Calculated properties

compound  symmetry  functional  result  measured
Rh2PdSb  P4/mmm  r²SCAN  field gradient Vzz (Rh) -6.53 ×10²¹ V/m²; field gradient's asymmetry (Rh) 0.07; field gradient Vzz (Pd) -6.17 ×10²¹ V/m²; field gradient's asymmetry (Pd) 0.00; quadrupole coupling size (Pd) 98.5 MHz; highest NQR line (Pd) 29.6 MHz  -
Hf₂RuAu₆  C2/m  r²SCAN  nearest neighbours (Hf–Ru) 2.69 Å; nearest neighbours (Au–Au) 2.79 Å; nearest neighbours (Hf–Au) 2.84 Å  -
Cs₂AgFe₃F₁₂  P1̄  r2SCAN+U shifted to the HSE06 gap  refractive index at long wavelengths 1.56; electronic permittivity 2.44; refractive index at 589 nm 1.59; birefringence at long wavelengths 0.081; birefringence at 589 nm 0.108; Abbe number 20  -
VIrPtZn  P4mm  r²SCAN  mean spins with what they induce (V) 1.02 μB  -
Mg₂Ni₂AgZn₅  P4/mbm  r²SCAN  absorption of a small sphere in water (400 to 700 nm) 15 μm²/μm³; absorption of a small sphere in water (700 to 1350 nm) 3.4 μm²/μm³  -
vanadium(V) oxide (V₂O₅)  C2/m  r2SCAN+rVV10  bulk modulus 78 GPa  V2O5 (Pmmn): bulk modulus = 50 GPa
MgPd₂Au₈  Immm  r²SCAN  plasma frequency 5.98 eV; rms Fermi velocity 8.64 ×10⁵ m/s; resistivity times mean free path 12.5 ×10⁻¹⁶ Ω m²; lowest plasma frequency 5.78 eV; highest plasma frequency 6.08 eV; resistivity times mean free path along best axis 11.8 ×10⁻¹⁶ Ω m²  -
Ag₂CuFeF₇  C2/c  r2SCAN+U  energy above hull 7 meV/atom; density 5.29 g/cm³  -
Cr₃Ni₂Rh₃  Immm  r2SCAN + SOC  magnetic anisotropy constant 0.71 MJ/m³; magnetic anisotropy energy 0.15 meV per magnetic atom  -
Mn₅Ge₂  Ibam  r²SCAN  electrons per atom (filled shells, Mn 3d) 5.7; band centre from the Fermi level (filled shells, Mn 3d) -3.02 eV; electrons per atom (filled shells, Ge 4s) 1.5; band centre from the Fermi level (filled shells, Ge 4s) -9.57 eV; electrons per atom (filled shells, Ge 4p) 3.6; band centre from the Fermi level (filled shells, Ge 4p) -3.67 eV  -
ScAgZn₄  P6/mmm  r²SCAN  field gradient Vzz (Sc) -2.31 ×10²¹ V/m²; field gradient's asymmetry (Sc) 0.00; quadrupole coupling size (Sc) 12.3 MHz; highest NQR line (Sc) 2.63 MHz; field gradient Vzz (Ag) -4.42 ×10²¹ V/m²; field gradient's asymmetry (Ag) 0.00  -
MnScWO₆  P4₂nm  r2SCAN+U  distance to the next valence band of its spin 0.00 eV  -
Ba₂MgAl₂  C2/m  r²SCAN  reflectance (450 nm) 53 %; reflectance (550 nm) 52 %; reflectance (633 nm) 50 %; reflectance (650 nm) 49 %  -
ScInS₃  Cmc2₁  r2SCAN+rVV10 shifted to the HSE06 gap  onset of direct absorption at 1 per μm 2.99 eV; calculated onset above band gap 0.32 eV; onset of direct absorption at 10 per μm 3.53 eV; direct absorption at 589 nm 0.00 per μm; efficiency of an ideal solar cell 0.5 μm thick by direct absorption 4.8 %  -
Ba₃Rh₇Si₂  R3̄m  r²SCAN  reflectance (450 nm) 48 %; reflectance (550 nm) 51 %; reflectance (633 nm) 56 %; reflectance (650 nm) 56 %  -
Rb₂MoIBr₅  I4mm  r2SCAN+U+rVV10  electron mass (in the ab plane) 0.92 m_e  -